Compound; Symmetry; Theory; Result; experiment
zinc-blende copper(I) bromide; -; r2SCAN meta-GGA; "elastic stiffness constant C11 58.1 GPa; elastic stiffness constant C12 45.7 GPa; elastic stiffness constant C44 16.9 GPa"; C11 43.5 GPa, C12 34.9 GPa, C44 14.7 GPa
Cu2CdGeS4; I-42m; r2SCAN meta-GGA; "elastic stiffness constant C11 105 GPa; elastic stiffness constant C12 69.2 GPa; elastic stiffness constant C13 64.3 GPa; elastic stiffness constant C33 95.8 GPa; elastic stiffness constant C44 40.4 GPa; elastic stiffness constant C66 44.4 GPa"; -
GeO2; C2; r2SCAN meta-GGA; "elastic stiffness constant C11 50.3 GPa; elastic stiffness constant C12 14.1 GPa; elastic stiffness constant C13 16.9 GPa; elastic stiffness constant C22 58.0 GPa; elastic stiffness constant C23 9.2 GPa; elastic stiffness constant C33 74.1 GPa"; -
KPrSiS4; P2_1, no. 4; r2SCAN+rVV10 and r2SCAN; "elastic stiffness constant C44 11.2 GPa; elastic stiffness constant C55 15.8 GPa; elastic stiffness constant C66 15.2 GPa; elastic stiffness constant C15 -11.2 GPa; elastic stiffness constant C25 0.9 GPa; elastic stiffness constant C35 0.2 GPa"; -
Hf3O3N2; Cm, no. 8; r2SCAN meta-GGA; elastic stiffness constant C46 -0.3 GPa; -
BaSrPdO3; Imm2, no. 44; r2SCAN meta-GGA; "elastic stiffness constant C44 55.6 GPa; elastic stiffness constant C55 36.1 GPa; elastic stiffness constant C66 41.2 GPa"; -
BaSiP2; I-42d; r2SCAN+rVV10 and r2SCAN; "elastic stiffness constant C11 131 GPa; elastic stiffness constant C12 57.3 GPa; elastic stiffness constant C13 35.5 GPa; elastic stiffness constant C33 66.0 GPa; elastic stiffness constant C44 31.1 GPa; elastic stiffness constant C66 38.6 GPa"; -
Cd2Ge2As3P; C2, no. 5; r2SCAN+rVV10 and r2SCAN; "elastic stiffness constant C44 41.8 GPa; elastic stiffness constant C55 27.5 GPa; elastic stiffness constant C66 45.0 GPa; elastic stiffness constant C15 -13.9 GPa; elastic stiffness constant C25 1.4 GPa; elastic stiffness constant C35 9.2 GPa"; -